transition-state theory on r2SCAN+rVV10 gives the reaction MoCl5 → MoCl5* (between the inhibitors) at a full inhibitor layer of butanethiol (bound by BuSH → C4H9S* + ½ H2; 5.7 per nm²), less one molecule per cell, on bare Ru(0001) (1.57 nm² cell, gas at 10 Pa) (remark: not checked against measurements; from a constrained structure, not a true saddle; the inhibitors move aside, over an unknown barrier; the top may be a constrained point on the way into the layer; with estimated vibrations) a log k$_{b}$ (base 10, backward reaction, s⁻¹) at 400 °C of -0.2 and a log10 of the reaction probability at 400 °C of 0.0.

transition-state theory on optB88-vdW//r2SCAN+rVV10 predicts that the reaction Hf(NMe2)4 → C8H23HfN4* + H* (by C-H scission; Hf(NMe2)4 = tetrakis(dimethylamido)hafnium) at a full inhibitor layer of methanethiol (bound by MeSH → CH3S* + ½ H2; 8.1 per nm²) on bare W(110) surface (1.48 nm² cell, gas at 10 Pa) (remark: not checked against measurements; a product has no bond to the surface, and might desorb; with estimated vibrations) has a log k$_{b}$ (base 10, backward reaction, s⁻¹) at 250 °C of -3.9.